rev-vdW-DF2//r2SCAN+rVV10 run on otherwise H-covered 4H-SiC(000-1) with bilayer steps, reaction NH2* → NH* + H* (decomposition of an adsorbed fragment; the group's H moves to a surface Si atom that is two bonds from its site) at two neighbouring atoms of a step's edge (Si-NH2 and bare Si), 2.62 nm² cell (remark: r2SCAN+rVV10 missed its lab check on barriers) finished: E_act = 1.62 eV, E_a,rev = 0.62 eV